DFT results

compound	system	theory	remark	result
perovskite polymorph of BaTiO3	single-domain (111) film, 0% epitaxial strain, R3m phase, pseudocubic setting a ≤ b ≤ c, T = 0 K, fixed strain	LDA	the same calculation in r2SCAN+rVV10 missed its lab check; functionals give different space groups; seems to include a switch that may be irreversible; the cell is polar, so this may be a frozen ferroelectric's response	out-of-plane ε_r between E = −1 and +1 MV/cm 202; change in out-of-plane polarization from 0 to 1 MV/cm, for the stiffer sign of the field 11.56 μC/cm²; electrostatic energy density stored at 1 MV/cm in the dielectrically stiffer direction along the film normal 6.66 J/cm³
reaction Al(iPr-amd)(CH3)* → Al(iPr-amd)* + CH3* on Cu(111)	iPr-amd: N,N'-diisopropylacetamidinate	RPBE//rev-vdW-DF2	-	activation energy (E_a) relative to the adsorbed reactant state 0.58 eV